We ran r²SCAN with HSE06 band edges on a V_Mg center in Mg₂PN₃ (Cmc2₁) (remark: further charges may be stable) and found that its transition level above valence band (-1/-2) is 1.61 eV and its transition level below conduction band (-1/-2) is 3.45 eV.
We ran HSE on an orthorhombic lanthanum disulfide(010) slab (S-terminated, with La beneath, from the bulk band edges) and found that its ionization energy is 5.97 eV.
We ran r²SCAN on a Mn₂Al₃(111) slab (P4₁32) (terminated by a half layer of Al, with 3 Al and 3 Mn beneath) and found that its tensile surface stress averaged over directions is 1.0 N/m.
We ran HSE on an orthorhombic lanthanum indate(001) slab (Pnma) (O-terminated, with 2 O and La beneath, from the bulk band edges) and found that its electron affinity is 1.80 eV.
When a random alloy of Cu2SiSe1.875S1.125 (Cc) is calculated with r²SCAN, the volume is 19.4 Å³ per atom.
We ran r²SCAN on the (011) surface of LaAsO (P21/m) (ending in As over O) and found that its tensile surface stress averaged over directions is 0.3 N/m.
When Mg_Zn-V_Ga in IGZO (P2/m) (ordered alloy structure) is calculated with HSE (remark: the host may rearrange around Mg_Zn–v_Ga(0); shallow levels aren't counted), the highest stable charge is 0 e.
We ran r²SCAN on the (10-11) surface of Sc2RuZn3 (R-3m) (ending in half a plane of Zn over Sc) and found that its surface energy is 1.63 J/m².
We ran r²SCAN+U on a kotoite-type cobalt orthoborate(011) slab (O-terminated, with CoO beneath, from the bulk band edges) and found that its electron affinity is 2.95 eV.
We ran r²SCAN on a ScFe₆Ga₆(011) slab (Immm) (terminated by a half layer of Fe, with Ga beneath) and found that its outer atoms move out from slab middle (Fe) is -0.14 Å.
We ran r²SCAN on the (201) surface of Dy2Be2GeO7 (P-421m) (ending in 2 O over O) and found that its surface energy is 1.38 J/m².
When Ge_Si-Ti_Si in β-silicon nitride is calculated with r²SCAN (remark: Ge_Si–Ti_Si(-3) has rearranged away from the named sites; some electrons of Ge_Si–Ti_Si(-3) may be the host's own), the binding energy (positive if they attract) (Ge_Si(-2) + Ti_Si(-1) → Ge_Si–Ti_Si(-3)) is -0.59 eV.
We ran r²SCAN with HSE06 band edges on a V_Si center in CaMg₃SiN₄ (I4₁/a) (remark: further charges may be stable) and found that its emission width at 300 K (hole capture at charge -1) is 0.59 eV.
When Te migration by the interstitial mechanism in Cd7ZnTe8 (F-43m) (path: the easiest) is calculated with r²SCAN+rVV10 on a learned potential's paths, the migration barrier is 0.34 eV.
We ran r²SCAN on a dilute Si solute in Zr5Te4 (I4/m) (remark: it replaces Te) and found that its heat of solution at saturation is 1.69 eV and its change of volume is -2.4 Å³ per solute atom.
When a V_Si center in ZnGa₂SiAs₄ (I4̄2m) is calculated with r²SCAN with HSE06 band edges, the transition level above valence band (-3/-4) is 1.57 eV and the transition level below conduction band (-3/-4) is 0.10 eV.